Computed values

hexagonal Hf2CoAl3 (P6_3/mmc) by r2SCAN -> net spin moment 0.3 μ_B/atom
monoclinic MnGe23O48 (C2) by r2SCANh (remark: the magnetic order is undecided) -> net spin moment 0.0 μ_B/atom
orthorhombic La4Ni3RuSi4 (Pmm2) by r2SCAN -> net spin moment 0.0 μ_B/atom
orthorhombic CsAg3Ta12O32 (P222) by HSE06 -> net spin moment 0.0 μ_B/atom
rhombohedral Gd5N (R-3m) by r2SCAN+rVV10 -> net spin moment 1.5 μ_B/atom
LiTl3O2 (C2/m) by r2SCAN -> net spin moment 0.0 μ_B/atom
orthorhombic Ca2AlTiO5 (Ima2) by r2SCAN (remark: the magnetic order is undecided) -> net spin moment 0.1 μ_B/atom
cubic MgCd24Be7Se32 (P-43m) by r2SCAN+rVV10 -> net spin moment 0.0 μ_B/atom
ZnBe3Se4 (P-43m) by r2SCAN -> net spin moment 0.0 μ_B/atom
cubic barium sulphide (Pm-3m) by r2SCAN+rVV10 -> net spin moment 0.0 μ_B/atom
NiGa2O4 (Imma) by HSE06 -> net spin moment 0.0 μ_B/atom
TlPd2Se3 (P-3m1) by r2SCAN+rVV10 -> net spin moment 0.0 μ_B/atom
monoclinic Ba2Hf3O8 (C2/m) by r2SCAN -> net spin moment 0.0 μ_B/atom
double perovskite strontium zinc tungstate (P2_1/c) by HSE06 -> net spin moment 0.0 μ_B/atom
cubic LiRu3Al4 (Im-3m) by r2SCAN -> net spin moment 0.0 μ_B/atom
triclinic BiMg3Cr8F48 (P1) by r2SCAN+U+rVV10 (remark: the magnetic order is undecided) -> net spin moment 0.1 μ_B/atom